Computed values

## Cl2 adsorbed on bare bixbyite In2O3(111), coverage 0.56 per nm², reacted: split into Cl (on O) and Cl (on In), 1 Cl-Cl bond opened
rev-vdW-DF2//r2SCAN+rVV10 results
remark: not checked against measurements; other products may be lower
reactive adsorption energy from the gas (negative if exothermic): -1.69 eV

## the aqueous cleavage of the Sc-N bond of Sc(OH)F(H2O)-NHSc(OH)2(H2O) (a cluster model of ScN) by water, 3 further explicit waters, in pure water, hydrolysis
PBE0-D3(BJ)/SMD//B3LYP-D4 results
remark: this method missed its lab check; the change with temperature is unreliable; the metal has fewer neighbors than in many solids, so may react far more easily than its film; the metal may hold too few waters; ωB97M-V's barriers on metals are below measured ones; forms with a further bridge, which can be much lower, were left out
log10 of the reaction rate per bond in 1/s from the Eyring equation for pure water at 80 °C: 5.3
log10 of the reaction rate per bond in 1/s from the Eyring equation for pure water at 160 °C: 6.0

## product complex of the gas-phase protolysis Rh(EtCp)(chd) + N2H4 → Rh(NH2NH)(chd) + EtCpH, singlet; EtCpH: 1-ethylcyclopentadiene, chd: 1,3-cyclohexadiene
ωB97M-V//ωB97X-D3(BJ) results
remark: not checked against measurements
enthalpy at 298 K with respect to the infinitely separated reactants: 111.4 kJ/mol

## a 4-atom Ru cluster on bare rutile TiO2(110), lowest form found, unreacted with the surface
DFT (PBEsol) results
remark: the same calculation in r2SCAN+rVV10 missed its lab check; the intact adatom is only metastable; depends on the slab's thickness
energy released per atom when isolated adatoms aggregate into the cluster (positive if exothermic): 1.51 eV
energy required to detach a single atom from the cluster onto the bare surface as an isolated adatom: 2.69 eV

## amorphous phase of Hf$_2$Si$_2$O$_5$N$_2$, reaction Hf-O + NH3 → Hf-NH2 + H-O of one molecule with one Hf-O bond, attack on Hf bonded to 6 O, cleaving one 1.96 Å bond to O that bridges 2 Hf at 147°, site chosen for low product energy
r2SCAN+rVV10 results
remark: this method missed its lab check on reaction energies; a learned potential made the glass; other bonds change too; the search is unsure in glasses with a metal; the attacked bond doesn't fully break
energy of reaction from the separated gas molecule and glass, negative when energetically favored: -1.62 eV

## B1 MgO with 1 of its Mg atoms replaced by Ge and 1 Mg site left vacant, in 16 formula units, lowest-energy arrangement found, stress-free, space group I4/mmm, pseudocubic axes with a ≤ b ≤ c, single domain at 0 K, clamped strain
DFT-LDA results
remark: not checked against measurements; r2SCAN+rVV10 misses the rise in permittivity seen in real (Be,Mg)O films
b-axis relative permittivity between −1 and +1 MV/cm: 10.7
change in polarization along b on applying 1 MV/cm: 0.86 μC cm⁻²
dielectric energy density at an applied field of 1 MV/cm in the b direction: 0.43 J/cm³

## vacancy on the Si site near the SiO$_2$-on-4H-SiC(1$\bar{1}$00) interface, depth 0.2 Å on the 4H-SiC side of interface 2, 3C+1O coordination
HSE06 hybrid DFT results
remark: one site in one model
total spin magnetization in charge state -3: 1 μB
shortest distance between C atoms on opposite sides of the vacancy, charge state -3: 3.29 Å
maximum on-site spin moment from Hirshfeld partitioning, on C, charge state -3: 0.54 μB

## Ga atom occupying an Ru site in amorphous Ru$_{72}$B$_{28}$, sample mean, one value per site
RPBE on r2SCAN geometries results
remark: not checked against measurements; a learned potential made the glass
substitution energy relative to bulk Ga and bulk Ru: -0.29 eV

## w-GaN:In with In at 16.7% of cation sites, (0001) film with ε$_{xx}$ = ε$_{yy}$ = -3% in the film plane, one Ga$_{40}$In$_8$N$_{48}$ SQS supercell, all dipoles reversed together via the layered hexagonal structure
r2SCAN+rVV10 results
remark: not checked against measurements
ferroelectric switching barrier: 666.6 meV per formula unit
ΔE between final and initial polarization states, E$_{final}$ − E$_{initial}$, with dopants kept on their original sites: 0.3 meV per formula unit
half of the polarisation reversal 2P_s along the c-axis: 142.1 μC cm⁻²

## fluorinated m-HfO$_2$($\bar{1}$11) at a coverage of 18.3 F atoms nm⁻², surface F atom (bonded to Hf; 0.5 Å below the adsorbate-free surface's top heavy atom) beside intact adsorbed WF6, 0.76 nm⁻² coverage
r2SCAN ΔSCF on r2SCAN+rVV10 geometries results
remark: its lab check passed, but had no case like this; the surface is metastable, as it has a lower form; a bond of the surface opens
E$_B$(F 1s) (adsorbate-free surface E$_{vac}$ = 0, calibrated to one experimental line): 691.20 eV

## Ru(0001) slab with H adatoms in threefold fcc sites at full monolayer coverage, B atom (bonded to 4 H, and to 3 Ru of the surface) of intact adsorbed BH3, 0.99 nm⁻² coverage
r2SCAN ΔSCF on r2SCAN+rVV10 geometries results
remark: its lab check passed, but had no case like this; a bond of the surface opens
E$_B$(B 1s) (E$_F$ = 0, calibrated to one experimental line): 189.11 eV

## B diffusion along the coincidence interface of Ru(0001) with Si-terminated 3C-SiC(111), lattices matched 4:3 by surface cells, in-plane rotation 30°, SiC lattice strained to fit by 1.4% and 1.4%
RPBE results
remark: the same calculation in r2SCAN missed its lab check; an idealized interface
segregation energy referenced to the solute's lowest-energy site in bulk Ru (negative values favor segregation): -1.30 eV

## surface reaction Si$_3$H$_8$_ad → SiH$_3$SiHSiH$_3$_ad + H_ad on Si-terminated WSi$_2$(112) (tetragonal phase) in the presence of 8.0 coadsorbed Cl per nm², A = 1.24 nm²
r2SCAN+rVV10//rev-vdW-DF2 results
remark: the same calculation in rev-vdW-DF2 missed its lab check on clean surfaces' barriers; the surface itself rearranges; the layer rearranges into a lower form than its reference; the layer has a lower arrangement that the search missed; counts from the reactant's rearranged layer; the top may be too high, as its layer is in a higher form than the reactant's; may include a further rebuilding of the surface
energy barrier for the surface reaction from the adsorbed initial state: 1.68 eV

## NbAl3 in I4/mmm, S migration by the interstitial mechanism, at the highest saddle for diffusion in three dimensions, S next to 4 Al and 2 Nb, host Al displaced off the lattice sites
r2SCAN meta-GGA results
minimum S-Al distance: 2.06 Å
minimum S-Nb distance: 2.42 Å
separation between S and the nearest non-vacant Al site of the ideal lattice: 1.43 Å
S displacement from the center of the nearest Al vacancy: 1.5 Å
S jump distance: 1.59 Å

## IrSi (iridium monosilicide) in Pnma, point defect Os$_{\mathrm{i}}$
optB86b-vdW on r2SCAN geometries results
remark: not checked against measurements
solution energy of Os relative to bulk Os: 2.63 eV

## amorphous Ta2O5 with 4.7 OH per nm², N atom (in C8H24N4Ta; bonded to 2 C and Ta; accepting an H bond from O; one of 4 alike) of the adsorbed product of the step O-H* + Ta(NMe2)5 → O-Ta(NMe2)4* + HNMe2, coverage 0.79 per nm²
r2SCAN on r2SCAN+rVV10 geometries results
remark: one small patch, and a learned potential made the glass; the surface is metastable, as it has a lower form; the product may have lower forms
ground-state q$_{Bader}$(N): -1.26 e
Bader charge on N in the core-hole state, including the charge of the hole: -1.19 e
ΔN$_{Bader}$ of the adsorbate (core-hole state minus ground state, overestimates charge transfer): 0.16
initial-state N 1s CLS range over like atoms (max − min): 0.41 eV

## interstitial H in amorphous In-Sn oxide (In:Sn = 5:1), mean over samples
HSE06 + transition-state theory with r2SCAN prefactors results
remark: a learned potential made the glass; the activation energy is too high, to judge by measurements on In-Ga-Zn oxides
log10 of the effective defect diffusivity in cm²/s at 100 °C, Fermi level at the conduction band minimum, including trapping at charge -1: -19.3
log10 of the effective defect diffusivity in cm²/s at 200 °C, Fermi level at the conduction band minimum, including trapping at charge -1: -15.6
log10 of the effective defect diffusivity in cm²/s at 300 °C, Fermi level at the conduction band minimum, including trapping at charge -1: -13.1
log10 of the effective defect diffusivity in cm²/s at 400 °C, Fermi level at the conduction band minimum, including trapping at charge -1: -11.4

## C (carbon) in Fd$\bar{3}$m, point defect Sr$_{\mathrm{C}}$, charge state +1, 3 unpaired electrons, free-carrier scattering neglected
HSE06 (partly with r2SCAN force constants) + T-matrix and Boltzmann transport results
remark: the same calculation in r2SCAN missed its lab check on dopants that give free carriers; leaves out scattering by the defect's spin or reorientation; rough, as it's largely extrapolated to long waves; from a small supercell, whose images affect the defect strongly
lattice thermal conductivity κ$_L$ (300 K, 1e21 defects/cm³): 104 W/(m·K)

## Ga$_2$O$_3$ (amorphous), O atom (bonded to 3 Ga; 3.99 Å from the defect) at an O vacancy holding two H (charge +2; as one H on metal and a hydroxyl; the missing O was bonded to 3 Ga; nearest metals Ga at 1.8 Å, Ga at 1.9 Å, Ga at 2.3 Å, Ga at 3.0 Å and Ga at 3.7 Å)
LAK on r2SCAN geometries results
remark: such values missed their lab check; a learned potential made the glass
¹⁷O C_Q: 3.89 MHz

## HfF4(100), ligand transfer F* + SiCl4 → Cl* + SiFCl3, which hands Cl to a top Hf atom (originally bonded to 6 F; already with 2 Cl in place of as many F), 1.52 nm² cell
transition-state theory on RPBE//r2SCAN+rVV10 results
remark: r2SCAN+rVV10 missed its lab check on barriers
log10 of the gas-surface reaction rate per open site in s⁻¹ at 1 Torr and 150 °C, gas phase as the initial state: -29.8
log10 of the gas-surface reaction rate per open site in s⁻¹ at 1 Torr and 250 °C, gas phase as the initial state: -24.1
log10 of the gas-surface reaction rate per open site in s⁻¹ at 1 Torr and 350 °C, gas phase as the initial state: -20.2

## wurtzite ZnO in P63mc, Cu on Zn's site next to S on O's site, charge +1, spin 1, about Cs symmetry, nucleus: Zn with 3 O at 1.94 to 1.95 Å and 1 S at 2.29 Å, 3.72 Å from the atom with the most spin, mean of 2 alike
DD-PBE0 on HSE06 geometries results
quadrupole coupling constant of ⁶⁷Zn: 18.1 MHz
N↑ − N↓ in the atom's Voronoi cell: 0.011 electrons

## SiCl$_4$ adsorbed on Br-precovered (6.5 nm⁻²) Si-terminated TaSi$_2$(10$\bar{1}$2), A = 1.53 nm²
rev-vdW-DF2 results
longest Cl–Si bond in the adsorbed species: 2.04 Å

## NbN (niobium mononitride) in P$\bar{6}$m2, Au solute, Δμ$_i$ ≤ 0 and vacancy E$_f$ ≥ 0 as the only bounds on the rich limits, no limits from other compounds
PBEsol on r2SCAN geometries results
remark: the same calculation in r2SCAN missed its lab check; this route is in doubt
equilibrium activation energy Q for diffusion via N vacancies in the Nb-rich limit, measured from its lowest-energy site: 7.24 eV
N-rich equilibrium activation enthalpy of diffusion via V_N, with its most stable site as the zero of energy: 15.23 eV

## gas-phase reaction Hf(MeCp)2(CH3)2 + Si(OH)(NH2)3 → Hf(OSi(NH2)3)(MeCp)(CH3)2 + MeCpH, second reactant: a molecular model of a silanol on nitride; surface modeled: silicon nitride; MeCpH: 1-methylcyclopentadiene
ωB97M-V//ωB97X-D3(BJ) results
remark: not checked against measurements; the new group bends back onto the metal, which a surface may not allow
enthalpy of reaction at 298 K: -8.6 kJ/mol
ΔG$_{rxn}$ (100 °C, 1 bar): -11.8 kJ/mol
ΔG$_{rxn}$ (200 °C, 1 bar): -11.8 kJ/mol
ΔG$_{rxn}$ (300 °C, 1 bar): -11.6 kJ/mol
ΔG$_{rxn}$ (400 °C, 1 bar): -11.1 kJ/mol